r2SCAN+rVV10 run on CF4 adsorbed on GaN(0001), with NH2 on three in four of the top Ga atoms and NH3 on the rest, coverage 0.95 per nm², intact (remark: not checked against measurements; the slab has an unscreened polarization field) finished: electronic adsorption energy ΔE_ads, exothermic negative = -0.22 eV
r2SCAN+rVV10 run on Zr adatom on suspended single-layer 1H-MoS2 with a single Re_Mo substitution, where it lands finished: Bader charge of Zr = 1.64 e, Zr magnetic moment (Hirshfeld) = 0.33 Bohr magnetons, net spin magnetization = 1 Bohr magnetons, shortest zirconium–sulfur distance = 2.32 Å, shortest zirconium–rhenium distance = 2.69 Å